Crystal & System & Functional & Remark & Highest occupied molecular orbital (HOMO) energy with respect to the vacuum on the atom's side of the sheet [eV] & Bottom empty electronic level, measured from the vacuum level on the side where the atom sits [eV] \\
\hline
single Pb adatom on free-standing monolayer h-BN with a six-atom ring vacancy & adsorbed state, 66-atom supercell of the sheet & r²SCAN+rVV10 & - & -5.02 & -3.33 \\
single Nb atom on S-deficient freestanding monolayer 1T-HfS2, one S atom removed from the top surface & relaxed adsorption geometry, approach from above, periodic sheet of 47 atoms & r²SCAN+rVV10 & - & -5.26 & -4.68 \\
1T-HfSe2 monolayer, free-standing, with adjacent upper-face and lower-face Se vacancies at minimum separation and one Mg atom & adsorbed state, 46-atom supercell of the sheet & HSE06+rVV10 on r²SCAN+rVV10 geometries & the spin state depends on the k-mesh & -4.67 & -4.35 \\